r2SCAN meta-GGA predicts that a (11-20) slab of hexagonal lanthanum gold germanide (LaAuGe) (P-6m2) (thickness t = 11.0 Å) has a surface energy γ of 1.18 J m⁻².

HSE06 hybrid DFT predicts that a (100) slab of tetragonal zirconium niobium nitride (ZrNbN) (P4/nmm) (thickness t = 8.2 Å) (remark: doubtful: it includes the strain energy of another functional's geometry) has a surface energy γ of 2.45 J m⁻².